First-principles data

optB88-vdW on rev-vdW-DF2 geometries run on bare Ir(111), ordered monolayer of the carboxylic acid C13H23F3O2 (R-COOH → RCOO* + ½ H2, R = 12,12,12-trifluorododecyl), 3.93 molecules per nm², 1 per cell (remark: not checked against measurements; noisy by about 0.05 eV) finished: work function of the uncoated surface = 5.76 eV
r2SCAN with HSE06 band edges run on wurtzite indium nitride, Pd interstitial defect (Pd_i) (remark: an unsure finite-size correction; a lower state may be missing; less sure for a partly filled d or f shell; this method missed its lab check) finished: transition level above valence band (+2/+1) = 0.45 eV, transition level below conduction band (+2/+1) = 0.23 eV
optB86b-vdW on r2SCAN geometries run on Ni3Si (space group Pm-3m), W migration by the interstitial mechanism (remark: not checked against measurements) finished: migration barrier (in all three dimensions) = 1.55 eV, solution energy at the highest saddle (against bulk W) = 6.19 eV
LAK on r2SCAN geometries run on In-Ga-Zn oxide (amorphous, 4:1:1 metal atomic ratio), In atom (neighbours O at 2.02, 2.03, 2.03 and 2.14 Å; nearest metal In at 3.35 Å; 3.93 Å from the defect) at an O vacancy holding one H (charge 0; as H on metal; the missing O was bonded to 3 In; nearest metals Ga at 2.0 Å, In at 2.3 Å, In at 2.3 Å, In at 2.6 Å and In at 3.7 Å) (remark: not checked against measurements; a learned potential made the glass; the structure isn't a minimum in HSE06; it may ionize in a larger cell; the isotropic part lacks core polarization; this form is never the stable one in HSE06) finished: isotropic ¹¹⁵In hyperfine coupling = 89.0 MHz, principal ¹¹⁵In hyperfine value (smallest in size) = 84.0 MHz, principal ¹¹⁵In hyperfine value (middle in size) = 84.0 MHz, principal ¹¹⁵In hyperfine value (largest in size) = 100 MHz
r2SCAN on HSE06 geometries run on wurtzite zinc oxide (space group P63mc, hexagonal), Li-vacancy pair (Li_Zn–v_Zn), charge -1, spin 1, about C1 symmetry, nucleus: Zn with 4 O at 1.95 to 1.97 Å, 1.97 Å from the atom with the most spin, the lower in isotropic coupling's size of 2 such (remark: the isotropic part lacks core polarization) finished: isotropic ⁶⁷Zn hyperfine coupling a = -11.9 MHz, axial ⁶⁷Zn hyperfine coupling b (A∥ = a + 2b) = 1.48 MHz
r2SCAN+rVV10 run on α-cristobalite SiO2(101) with 4.9 single silanols per nm², band of the antisymmetric Ir-C stretch of CH bonded to two C and Ir (mixed with the rock of CH2 bonded to two C; the lower in wavenumber of 2 such; one mode per cell) at the reacting site after the step O-H* + Ir(EtCp)(cod) → O-Ir(cod)* + EtCpH (cod = 1,5-cyclooctadiene), 1.6 nm² cell (remark: such values missed their lab check in r2SCAN+rVV10; the product may have lower forms) finished: harmonic wavenumber = 433 cm-1, harmonic wavenumber with D in place of H = 391 cm-1
LAK ΔSCF on r2SCAN geometries run on amorphous InGaZnO4 cooled from the melt at 270 K/ps, metal with a share of the trapped electrons at an O vacancy holding one H (charge -1; with two electrons trapped on metals) (remark: not checked against measurements; a learned potential made the glass; most sites may ionize in a larger cell; most sites include a lasting rearrangement of the glass; most sites are probably less stable than at charge +1) finished: scatter (1σ) of the core-level Zn 2p binding-energy shift (over 11 sites where that is Zn) = 0.46 eV
RPBE run on stepped V(110) surface with a single Co adatom at a close-packed step (remark: the same calculation in r2SCAN+rVV10 missed its lab check on barriers; the adatom is metastable, as it's lower once it enters or rearranges the surface; functionals disagree on its spin) finished: hopping barrier on the upper terrace = 0.313 eV, hopping barrier along the step's foot = 0.318 eV, Ehrlich-Schwoebel barrier by a hop (descent saddle less terrace saddle) = 1.092 eV, Ehrlich-Schwoebel barrier by exchange (descent saddle less terrace saddle) = 0.150 eV
r2SCAN on HSE06 geometries run on bixbyite indium oxide, Tc atom occupying an In lattice site (Tc_In), charge +2, spin 1, on the In site with 6 O at a mean 2.19 Å, about C2 symmetry, nucleus: O with 1 Tc at 1.90 Å and 3 In at 2.33 to 2.37 Å, 1.9 Å from the atom with the most spin, mean of 2 alike finished: quadrupole coupling eQVzz/h of ¹⁷O = -4.81 MHz, net spin on the atom (in its Voronoi cell) = 0.066 electrons
r2SCAN-D4//ωB97X-D3(BJ) run on gas-phase ion-pair formation e⁻ + SeMe(NEt2) → SeMe⁻ + NEt2⁺ (rearranged) + e⁻ (remark: not checked against measurements) finished: thermochemical threshold energy at 0 K = 5.38 eV
r2SCAN on HSE06 geometries run on wurtzite AlN (space group P63mc), Ge on Al's site next to Zr on Al's site, charge +1, spin 1/2, about Cs symmetry, nucleus: Zr with 5 N at 2.04 to 2.71 Å, part of the defect and with the most spin (remark: this charge is never the stable one) finished: net spin on the atom (in its Voronoi cell) = 0.584 electrons
r2SCAN+rVV10 run on initially bare 4H-SiC(11-20) after adsorption of 3.7 O per nm², reaction O(g) → O(surface), 1.07 nm² surface cell (remark: this method missed its lab check on metals; a lower structure may exist; a rebuilt layer, which a real surface needn't reach) finished: mean reaction energy (from zero up to this coverage) = -6.92 eV